| Compound | Space group | Case | Functional | Result | experiment |
|---|---|---|---|---|---|
| CuZnS2 | P3m1, #156 | +2% biaxial strain parallel to (0001) | DFT-PBE | volume per atom 19.5 Å3/atom | - |
| CsAgCl2 | Cmcm, #63 | - | SCAN | direction-averaged hole mass m_h (harmonic mean) 1.333 mₑ | - |
| 2H-indium arsenide | - | - | DFT-PBE | G_VRH 24.15 GPa; Hill-averaged Young's modulus 62.09 GPa; C11 83.03 GPa; C12 35.44 GPa; C13 25.11 GPa; C33 97.23 GPa | InAs (F-43m): shear modulus 28 GPa, Young's modulus 74 GPa |
| RbBaMnO3 | Cmce | - | PBE+U | heat of formation -2.21 eV/atom | - |